DFT results

Within DD-r2SCANH, NaSmSe2 in R-3m (remark: 4f levels left out) is found to have an excess of the least direct gap over the band gap by DD-r2SCANH of 0.88 eV.
ZnBaAsH in P4/nmm was studied in DD-r2SCANH with spin-orbit coupling, where its excess of the least direct gap over the band gap by DD-r2SCANH equals 0.01 eV.
InGeTe3 in P-31m was studied in DD-r2SCANH with spin-orbit coupling, where its excess of the least direct gap over the band gap by DD-r2SCANH equals 0.22 eV.
Within DD-r2SCANH with spin-orbit coupling, BiScSe3 in P21/m is found to have an excess of the least direct gap over the band gap by DD-r2SCANH of 0.34 eV.
In2Li2GeS6 in Cc was studied in DD-r2SCANH with spin-orbit coupling, where its excess of the least direct gap over the band gap by DD-r2SCANH equals 0.00 eV.
Within DD-r2SCANH with spin-orbit coupling, CuLi2Sb in F-43m is found to have an excess of the least direct gap over the band gap by DD-r2SCANH of 0.78 eV.
CaTe3O8 in P4_2/m was studied in DD-r2SCANH with spin-orbit coupling, where its excess of the least direct gap over the band gap by DD-r2SCANH equals 0.05 eV.
Within DD-r2SCANH, potassium ethanedioate in Pbam is found to have an excess of the least direct gap over the band gap by DD-r2SCANH of 0.00 eV.
Within DD-r2SCANH with spin-orbit coupling, Zn5Te4Se in I-4 is found to have an excess of the least direct gap over the band gap by DD-r2SCANH of 0.00 eV.
Mg2RuH6 in Fm-3m was studied in DD-r2SCANH with spin-orbit coupling, where its excess of the least direct gap over the band gap by DD-r2SCANH equals 0.00 eV.
Within DD-r2SCANH with spin-orbit coupling, Pd2S3 in Pmmn is found to have an excess of the least direct gap over the band gap by DD-r2SCANH of 0.23 eV.
silver(I) tellurite in P2_1/c was studied in DD-r2SCANH with spin-orbit coupling, where its excess of the least direct gap over the band gap by DD-r2SCANH equals 0.17 eV.
Within DD-r2SCANH with spin-orbit coupling, SrNb2O6 in P21/c is found to have an excess of the least direct gap over the band gap by DD-r2SCANH of 0.00 eV.
Ca2Sb2O7 in Imma was studied in DD-r2SCANH with spin-orbit coupling, where its excess of the least direct gap over the band gap by DD-r2SCANH equals 0.30 eV.
GaNaTe2 in I4/mcm was studied in DD-r2SCANH with spin-orbit coupling, where its excess of the least direct gap over the band gap by DD-r2SCANH equals 0.26 eV.
lithium scandium oxide in R-3m was studied in DD-r2SCANH, where its excess of the least direct gap over the band gap by DD-r2SCANH equals 0.89 eV.